At the r2SCAN level, calcite-type CrBO₃ shows a mass per unit volume of 4.26 g/cm3, a formation energy ΔEcp relative to the most competing phases of -35 meV/atom and an atomization energy per atom of 6.16 eV per atom.